Calculated properties

a (010)-oriented Sn2Zn2La3 surface in Immm, no. 71 (9.0 Å thick layer) was studied in r2SCAN, where its calculated band gap equals 0.0 eV.

Within PBEsol, Cd_Ga in Ga2Ni4La3 in C2/m, no. 12 (1 of 6 replaced) is found to have a density of states within about 0.4 eV of the Fermi level of 0.781 states/eV per atom.

Within optPBE-vdW, Fe_Cu in SnCdCu2Te4 in I-42m, no. 121 (12.5% Fe doping) (remark: doubtful: the moment doesn't fit the electron count, so bands are partly filled on this k-mesh) is found to have a calculated gap between filled and empty levels of 0.000 eV.

Within r2SCAN+SOC, GaPt7Ca2P3 in F222, no. 22 is found to have a density of states within about 0.4 eV of the Fermi level of 0.316 states/eV per atom.

V_Al^0 (site 1 of 2) in Al2GaBAs4 in R3m, no. 160 (supercell size: 32 atoms) was studied in LDA, where its largest spin moment on one atom equals 0.578 μB.

Pb2Sn2SeTe3 in C2/m was studied in PET-MAD-S 1.6 (machine-learned potential), where its formation energy equals -0.4 eV per atom.

Within SOGGA, V_Ga^0 (site 2 of 2) in Al12Ga3Zn in P4/mmm, no. 123 (vs. pure elements, 32 atoms/cell) (remark: doubtful: it includes the strain energy of another functional's geometry) is found to have a formation energy of 0.8 eV.

Ni5Rh4 in I4/mmm, no. 139 was studied in PBEsol, where its density of states within about 0.2 eV of the Fermi level equals 1.615 states/eV per atom, its spin polarisation near the Fermi level equals -11.76 %, its shear modulus (Hill average) equals 117.4 GPa, its Young's modulus (Hill average) equals 304.0 GPa, its elastic constant C11 equals 425.5 GPa and its elastic constant C12 equals 131.5 GPa.

Within TM, SnPb3Se2Te2 in P4mm, no. 99 is found to have a calculated gap between filled and empty levels of 0.149 eV.

A (110)-oriented film of MgCa4Sr (film thickness ~8 Å, plane indexed on the ordered lattice, La replacing the outermost Ca atoms) was studied in r2SCAN, where its density of states within about 0.2 eV of the Fermi level equals 1.344 states/eV per atom.

AuCu3-type Pd3Yb was studied in r2SCAN (remark: doubtful), where its transverse speed of sound in a polycrystal equals 1.901 km/s and its elastic Debye temperature equals 247.6 K.

TaTi2HfN4 in P3m1, no. 156 was studied in PBEsol, where its formation energy equals -1.7 eV per atom.

Within PBEsol, a (100)-oriented Sc3Si surface in Pnma, no. 62 (10.7 Å thick layer) is found to have a density of states within about 0.2 eV of the Fermi level of 1.388 states/eV per atom.

NdO2 in C2/m was studied in PBEsol, where its net magnetic moment equals 1.0 μB per atom.

Within r2SCAN+SOC, AlGa2Zr6 in P-62m, no. 189 (remark: doubtful: it includes the strain energy of another functional's geometry) is found to have a formation energy of -0.4 eV per atom.

Within r2SCAN, Ba_Ca (12-fold site) in Ga9Zn2Ca3 in C2/m, no. 12 (1 of 6 replaced) is found to have a substitution energy of 0.4 eV.